Simulation summary

With B2GP-PLYP-D3(BJ)//ωB97X-D3(BJ), we obtain for gaseous Ge(NMe2) (name: (dimethylamido)germanium) (remark: not checked against measurements; a ground state's spin is unsure) an EA_adiab of 0.25 eV and an anion vertical electron detachment energy (VEDE) of 0.53 eV.
With r2SCAN+rVV10, we obtain for one CO2 molecule in porous carbon-doped oxide (SiCOH) with a methyl-to-silicon ratio of 2:3 (Si27C18O45H54 supercell) (transition state at a single cell's bottleneck: centre to nearest atom of the empty glass 2.39 Å, shortest guest–glass separation O···H 2.54 Å) (remark: the glass is a bond-switching model; the gas only turns or shifts at the saddle; a lower path may be missing; the top is approximate, as no saddle converged) a 7th highest harmonic frequency from the guest-only partial Hessian of 40 cm^-1.